Calculated properties

## intermetallic Y3Co2, slab model of the (0001) surface, ~12 Å thick, outermost Y replaced by Dy
DFT (PBEsol) results
WF: 2.56 eV

## SrAuZnSi2 (I-4m2), (100) surface, 4.3 Å film
HSE06 hybrid DFT results
WF: 3.55 eV

## ruthenium aluminum boride Ru3Al2B2 (Cmmm, no. 65), (100) slab, 4.5 Å slab
r2SCAN meta-GGA results
WF: 4.49 eV

## intermetallic Ca3La4, slab model of the (101) surface, approximately 11 Å thick, {771} in cubic notation
BLYP results
WF: 1.48 eV

## intermetallic YIr4Ga6, slab model of the (001) surface, approximately 9 Å thick, indexed in the ordered unit cell, with Cd on the outermost Ga sites
DFT (PBEsol) results
WF: 4.10 eV

## PtLaBN (100) (P4/nmm, no. 129), 3.8 Å slab
r2SCAN meta-GGA results
WF: 2.81 eV

## intermetallic TiNb3 (110) (Fm-3m, no. 225), 9.2 Å slab
DFT (PBEsol) results
WF: 4.59 eV

## yttrium hafnium nitride Y2HfN3 (I4/mmm, no. 139), (001) slab, 14.1 Å slab
rev-vdW-DF2 results
WF: 1.79 eV

## Ca2Pd3Sb2 (C2/m), (100) surface, 5.0 Å film
MS-PBEl results
WF: 3.59 eV

## PdNi5 (P-62m), (10-10) surface, 7.5 Å film
DFT-LDA results
WF: 4.46 eV

## cadmium mercury telluride CdHgTe2, Cu substitutional on Hg in a sheet, on 1 of 8 sublattice sites
r2SCAN meta-GGA results
remark: doubtful
WF: 5.22 eV

## intermetallic PtAg8 (001) (I4/mmm, no. 139), 6.0 Å slab
DFT (PBEsol) results
WF: 4.57 eV